When Tl2CaNiF6 in Fm-3m is calculated with r2SCAN+U, the antiferromagnetic-to-paramagnetic transition temperature is 0.98 K, the magnetic ordering temperature in the mean-field approximation is 1.3 K, the Curie-Weiss temperature θCW is -1.3 K and the magnon bandwidth is 0.35 meV.
We ran DFT (r2SCAN) on HfMn2Te4 in #12 and found that its antiferromagnetic-to-paramagnetic transition temperature is 148 K, its magnetic ordering temperature in the mean-field approximation is 262 K, its Curie-Weiss temperature θCW is -380 K, its magnon bandwidth is 28 meV and its fastest spin-wave speed is 15 km s⁻¹.